First-principles data

Sr-Rh-Ga compound SrRhGa$_3$ [I4mm, No. 107]
functional: rev-vdW-DF2
density of states within about 0.2 eV of the Fermi energy: 0.534 states/eV per atom

BaPdGeSi₂(100) surface [I4mm], 4.4 Å thick film
functional: HSE12s
remark: doubtful
density of states within about 0.2 eV of the Fermi energy: 0.417 states/eV per atom

yttrium silver selenide (Y$_2$AgSe) [Cmcm, No. 63], (110)-oriented surface, slab thickness = 11.7 Å
functional: r²SCAN+SOC
density of states within about 0.2 eV of the Fermi energy: 0.669 states/eV per atom

TiPo [P6$_3$/mmc, No. 194], (10$\bar{1}$0)-oriented surface, slab thickness = 6.4 Å
functional: r²SCAN+SOC
density of states within about 0.2 eV of the Fermi energy: 0.899 states/eV per atom

η-AuSn$_4$ [Ccce, No. 68], (100)-oriented surface, slab thickness = 9.8 Å
functional: PBEsol
remark: doubtful: the k-mesh, or the interpolation on it, may be too coarse
density of states within about 0.2 eV of the Fermi energy: 0.520 states/eV per atom

Sn-Hg-Bi compound Sn$_2$HgBi$_2$ [P$\bar{1}$, No. 2], (001)-oriented surface, slab thickness = 5.7 Å
functional: HSE06
remark: doubtful
density of states within about 0.2 eV of the Fermi energy: 0.516 states/eV per atom

zirconium platinum silicide (Zr$_4$PtSi) [P4/mcc, No. 124], (101)-oriented surface, slab thickness = 6.2 Å
functional: r2SCAN
density of states within about 0.2 eV of the Fermi energy: 1.044 states/eV per atom

Nb6CN2 [P-31m], (10-10) surface, 18.4 Å film
functional: r²SCAN+SOC
density of states within about 0.2 eV of the Fermi energy: 0.529 states/eV per atom

niobium ruthenium silicide (NbRu$_5$Si$_4$) [P4/mmm, No. 123], (110)-oriented surface, slab thickness = 6.2 Å
functional: PBEsol
remark: doubtful
density of states within about 0.2 eV of the Fermi energy: 0.492 states/eV per atom

Ca-Cu-Zn compound CaCu$_4$Zn$_2$ [I4/mmm, No. 139]
functional: SOGGA
density of states within about 0.2 eV of the Fermi energy: 0.357 states/eV per atom

Ta-W-Mo compound TaW$_5$Mo [Fmm2, No. 42]
functional: r2SCAN
density of states within about 0.2 eV of the Fermi energy: 0.383 states/eV per atom

Y-Fe compound Y$_5$Fe$_2$ [C2/c, No. 15], (001)-oriented surface, slab thickness = 10.3 Å
functional: r2SCAN
density of states within about 0.2 eV of the Fermi energy: 0.954 states/eV per atom